formula; space group; case; theory; substitutional energy [eV]
AlB2-type YB2; P6/mmm; Ba substituting for Y, 1 in 8; HSE06; 5.09